| Formula | Symmetry | Case | Functional | Remark | Magnetic moment [μB per atom] |
|---|---|---|---|---|---|
| MnPt3Sb8 | #148 | - | HSE06 | not the ground state | 0.25 |
| SrLaNiO4 (100) | #107 | 7.6 Å thick layer | HSE06 | - | 0.14 |
| NiTi2O5 (001) | #63 | 14.8 Å thick layer | PBEsol | - | 0.25 |
| MnRuIrGe | F-43m | (110) surface, 6.3 Å film | PBEsol | - | 0.79 |
| RuRhCoAl (11-20) | #156 | 6.8 Å thick layer | r2SCAN+rVV10 | - | 0.83 |
| IrCo2Ni | #187 | - | r²SCAN | - | 1.31 |
| Ta2NbVN4 (11-20) | #187 | 7.2 Å thick layer | PBEsol | - | 0.05 |
| TaTi3Cu6Ga2 | Cm | - | vdW-DF-C09 | - | 0.16 |